DFT results

ordered Mg0.5Cd0.5S (space group P3m1), Mn_Cd defect (site 2 of 3), 1 in 9; LDA (remark: doubtful: it includes the strain energy of another functional's geometry); substitution energy E_sub 0.2 eV
MnAlF5 (space group Cmcm), Cu substituting for Mn, 1 in 6; PBEsol; substitution energy E_sub 2.3 eV
La2Pd4AuSb3 (space group C222), Bi_Sb defect (4-fold site), 1 in 9; PBEsol; substitution energy E_sub 0.6 eV
Zr4SnC2Sb (space group P-6m2); PBEsol; lowest Γ-point phonon frequency excluding acoustic modes (imaginary reported as negative) 72.12 cm⁻¹
Mg2InCr3S8 (space group R-3m), Ag_Mg defect, 1 in 4; r2SCAN (remark: not the ground state); lattice parameter a 7.237 angstrom; unit-cell parameter c 18.25 angstrom; average nearest-neighbor distance at the 4-coordinate dopant site 2.495 angstrom; change in average atomic volume -0.144 %
Ti7C3N4 (space group R-3m), Zr_Ti defect (site 2 of 4), 4.76% Zr; v2-sregTM; electronic DOS in a window of about ±0.4 eV centered on the Fermi energy 0.328 states/eV per atom
Ca2GeS4 (space group Fddd); HSE06; mean atomic volume 25 A^3/atom
Ni2AuCuSn4 (10-10) (space group P-3m1), 7.0 Å film; r2SCAN+rVV10; calculated E_gap 0.0 eV
MgAu2F8 (space group C2/m), sheet, 2 layers; rVV10; energy of cleavage 0.4 J/m²
LaAg3Al (space group I4mm), Sn_Al defect, 1 in 5; PBEsol; electronic DOS in a window of about ±0.4 eV centered on the Fermi energy 0.647 states/eV per atom
SrSO3 (010) (space group P21/m), 5.3 Å film; HSE06@PBE; IP 6.7 eV
ScCuOS (101) (space group P4/nmm), 6.6 Å film; HISS (remark: doubtful: it includes the strain energy of another functional's geometry); specific surface energy 0.3 J/m²
Nb5Mn (space group P4/mmm), neutral v_Mn defect, 24-atom cell; PBEsol; electronic DOS in a window of about ±0.4 eV centered on the Fermi energy 1.095 states/eV per atom
Nb2MoSi2 (space group P4/mbm), neutral Nb_Mo defect, 30-atom cell; MS0; electronic DOS in a window of about ±0.4 eV centered on the Fermi energy 0.570 states/eV per atom
Hf2Sn2Ge4SO15 (space group Cm), far pair; PET-OMat-S (machine-learned potential); pair interaction energy E_int (negative values indicate attraction) -0.502 eV
IrNi (space group R-3m), Au substituting for Ni, 1 in 16; LDA (remark: doubtful: it includes the strain energy of another functional's geometry); substitution energy E_sub 0.9 eV